Calculated properties

Compound; Space group; System; measured; Functional; Result
CNNb₂ (100); No. 44; 4.5 Å film; -; DFT-PBEsol; work function 4.01 eV
CuB2C8N8; C2/m; -; -; r2SCAN+D3(BJ); largest spin moment on one atom 0.751 μB
BaSnO3; R-3; neutral O vacancy, 40-atom cell; undoped BaSnO3 (perovskite, Pm-3m): band gap = 3.1 eV; DFT-PBEsol; "calculated widest gap near the Fermi level 1.746 eV; calculated gap between filled and empty levels 1.746 eV"
CoIr₂Ti₄; No. 166; -; -; r2SCAN+rVV10; "density of states within about 0.2 eV of the Fermi level 0.672 states/eV per atom; spin polarisation near the Fermi level 31.64 %; largest spin moment on one atom 1.441 μB"
As₂GaIn (11-20); No. 166; 9.6 Å film; Ga0.5In0.5As (alloy, F-43m): band gap = 0.72 eV (polycrystal, 300 K, direct, n = 5e16 to 2.5e18 cm-3, photoconductivity); DFT (LDA); calculated band gap 0.00 eV
rhombohedral KNbO3; R3m; -; -; DD-r2SCANH; "calculated widest gap near the Fermi level 4.388 eV; calculated gap between filled and empty levels 4.388 eV"
As₂Ga₄InSb₃; No. 160; -; -; DFT (LDA); density of states within about 0.4 eV of the Fermi level 0.045 states/eV per atom
K₂PdTe₂ (100); No. 71; 12.0 Å film; -; DFT-PBEsol; surface energy 0.60 J/m²